Computed values

| formula | space group | case | method | remark | result |
|---|---|---|---|---|---|
| ZnCuAs | F4̄3m, No. 216 | -1% biaxial strain in the (001) plane | PET-MAD-S 1.6 (machine-learned potential) | - | energy relative to the unstrained cell 0.491 meV/atom; mean in-plane stress, positive in tension -0.500 GPa |
| AlSb | - | two-dimensional (2D) nanosheet, -1.5% uniaxial strain in its plane, at right angles to a shortest lattice vector | PBEsol | doubtful | energy relative to the unstrained cell -1.472 meV/atom |
| Mg₃H₄O₅ | P3̄m1, No. 164 | +2.4% uniaxial strain along [1-100] | MACE-MPA-0+D3(BJ) (machine-learned potential) | - | energy relative to the unstrained cell 2.618 meV/atom; uniaxial stress, positive in tension 4.121 GPa |
| SnGeSi2O8 | P2/m | +3% uniaxial strain along [010], other dimensions held | SevenNet-0 (machine-learned potential) | - | energy relative to the unstrained cell 12.58 meV/atom; uniaxial stress, positive in tension 13.40 GPa |
| TeO₃ | R3̄c, No. 167 | +3.38% shear strain between [0001] and [11-20] | r2SCAN | - | energy relative to the unstrained cell 7.558 meV/atom; shear stress 6.207 GPa |
| NiFe₃Li₄O₈ | R3̄m, No. 166 | -3.6% biaxial strain in the (0001) plane, other dimensions held | PBEsol | doubtful | energy relative to the unstrained cell 28.48 meV/atom |
| TiSn3S4Se4 | C2/m | -1.2% uniaxial strain along [001] | r2SCAN | - | energy relative to the unstrained cell 1.015 meV/atom; uniaxial stress, positive in tension -1.020 GPa |
| K₃CO₃F | R3̄c, No. 167 | +1% biaxial strain in the (10-10) plane | PBE | - | energy relative to the unstrained cell 0.408 meV/atom; mean in-plane stress, positive in tension 0.443 GPa |